First-principles data

Compound  Case  Theory  Remark  Smallest-magnitude principal value of the ⁶⁹Ga hyperfine tensor [MHz]  Intermediate-magnitude principal value of the ⁶⁹Ga hyperfine tensor [MHz]  Gallium-69 hyperfine parameter along the principal axis of strongest coupling [MHz]
wurtzite gallium(III) nitride  In incorporated on the Ga sublattice adjacent to Li incorporated on the Ga sublattice (InGa–LiGa), charge -1, spin 1/2, about Cs symmetry, nucleus: Ga with 4 N at 1.93 to 1.97 Å, 1.94 Å from the atom with the most spin  HSE06 hybrid DFT  the isotropic part lacks core polarization  -90.8  -91.6  -92.4
monoclinic gallia  Ge incorporated on the Ga sublattice adjacent to Mg incorporated on the Ga sublattice (GeGa–MgGa), charge +1, spin 1/2, on the Ga site with 4 O at a mean 1.84 Å and the Ga site with 6 O at a mean 2.00 Å, about C1 symmetry, nucleus: Ga with 4 O at 1.82 to 1.90 Å, 1.9 Å from the atom with the most spin, the higher in isotropic coupling's size of 2 such  HSE06 hybrid DFT  the isotropic part lacks core polarization  -55.4  -56.7  -58.4